Simulation summary

Compound; System; Method; Remark; Result
P substituting for Co at the coincidence interface of B20 CoSi(001) with Ta-terminated WC-type TaN(0001); one solute atom per 1.54 nm², matched at 8:21 surface cells, rotated by 0°, TaN strained by -0.5% and -1.5%; r²SCAN; "not checked against measurements; an idealized interface, with no sites tried inside the TaN; r2SCAN probably overstates its magnetism; a lower, rearranged form isn't counted; the host has moments that may be an artifact; the interface was relaxed in a higher electronic state; the solute relaxes over 1 Å off that site"; segregation energy from a substitutional site in bulk CoSi (negative if bound) (most stable site) -2.91 eV
Si substituting for Co at the coincidence interface of B20 CoSi(001) with Ti(0001); substituting on the most compressed Co site, one antisite atom per 1.15 nm², matched at 6:15 surface cells, rotated by 0°, Ti strained by 3.4% and -0.5%; r²SCAN; "not checked against measurements; an idealized interface, with no sites tried inside the Ti; the partner has distorted; r2SCAN probably overstates its magnetism; a lower, rearranged form isn't counted; may not be fully relaxed; the host has moments that may be an artifact; the interface was relaxed in a higher electronic state"; segregation energy from a substitutional site in bulk CoSi (negative if bound) -0.42 eV
Cu substituted on the Co site in the B20 CoSi(001)/O-terminated low-quartz SiO₂(0001) coincidence interface; solute on the most open Co site, one per 1.54 nm², 8:7 cell match, 0° rotation, SiO₂ strain 2.9% and 1.8%; r²SCAN; "not checked against measurements; an idealized interface, with no sites tried inside the SiO2; the partner has distorted; r2SCAN probably overstates its magnetism; the host has moments that may be an artifact; the interface was relaxed in a higher electronic state"; segregation energy from a substitutional site in bulk CoSi (negative if bound) -1.17 eV